crystal & system & theory & average distance between the defect B and its 3 neighbouring Si atoms in a supercell of 64 lattice sites sampled at a single k-point [angstrom] & total magnetic moment (spin contribution) [μ_B] \\
\hline
diamond cubic Si & B$_{Si}$–Pt$_{Si}$ pair, charge 0, Cs but nearly C3v symmetry & r2SCAN meta-GGA & 2.089 & 1 \\